First-principles data

Formula	Space group	System	Method	Remark	Result	expt.
RuSr2H6	No. 225	(110) surface, 5.3 Å thick film	DFT (r2SCAN)	-	conduction band minimum below the vacuum level 1.42 eV	-
NiZnLaGe2	No. 119	Zn-site Mg, 1 in every 5 substituted	hybrid DFT (HSE06)	-	substitution energy E_sub 0.12 eV	-
Sn4Cu	No. 125	(101) surface, 4.3 Å thick film	DFT (LDA)	-	DOS near EF (about ±0.2 eV) 0.429 states/eV per atom	-
InNaRb2I4	No. 10	In-site Tl, 1 in every 4 substituted	DFT (r2SCAN)	-	substitution energy E_sub -0.52 eV	-
PtRh2	No. 62	(100) surface, 10.8 Å thick film	DFT (PBEsol)	-	WF 4.84 eV	-
rutile SnO2	P42/mnm	(101) surface, 10.7 Å film	DFT (r2SCAN)	-	conduction band minimum below the vacuum level 6.21 eV	SnO2 (P42/mnm): electron affinity = 4.8 eV
Zn3BeS4	No. 215	-	GLLB-SC	-	orientationally averaged effective hole mass (harmonic average) 0.504 m_0	-
VWNb2S8	No. 25	-	r2SCAN+D3(BJ)	-	theoretical density 5.013 g/cm³; average nearest-neighbor distance 2.409 Å; a 3.262 Å; lattice parameter b 12.18 Å; lattice parameter c 5.645 Å; mean Nb–neighbor distance (6 nearest neighbors) 2.454 Å	-
NiPdPt2Sn2	Pm	-	DFT (r2SCAN)	doubtful: a label or description may not fit the structure that was computed	mixing enthalpy with respect to P21/m PdPtSn and P21/m NiPtSn 30.42 meV/atom	-
LaY2In9	P4/mmm	Sn substituting for In (site 3 of 4), 1 in 18	DFT (LDA)	-	DOS near EF (about ±0.4 eV) 0.454 states/eV per atom	-
Pd3V	No. 221	Pd-site Bi, 1 in every 24 substituted	DFT (PBEsol)	-	a 3.870 Å; avg. dopant–NN distance (12 neighbors) 2.817 Å; relative change in volume per atom 2.615 %	-
B2 VRu	Pm-3m	Ir substituting for V, 1 in 16	hybrid DFT (HSE06)	-	DOS near EF (about ±0.4 eV) 0.647 states/eV per atom	-